Simulation summary

## Bi$_2$Ge$_2$S$_5$ (P$\bar{3}$m1)
r²SCAN+rVV10 results
modulus of elasticity in shear: 27.1 GPa
Young's modulus: 67.0 GPa
Poisson's ratio: 0.24
calculated density: 5.75 g/cc
incompressibility K: 39.4 GPa
Ranganathan–Ostoja-Starzewski anisotropy index: 1.2